| Crystal | System | Functional | Energy barrier for the surface reaction from the adsorbed initial state [eV] | Reverse Ea relative to isolated adsorbed products [eV] | Change in transition-state energy from the clean surface, with both energies relative to the gas [eV] |
|---|---|---|---|---|---|
| CH3C(C)CHCC* → CH3C(C)CHC* + C* on O-precovered Ru(0001) (11.8 O/nm²) | 1.02 nm² cell | RPBE//rev-vdW-DF2 | 1.86 | 1.25 | 3.30 |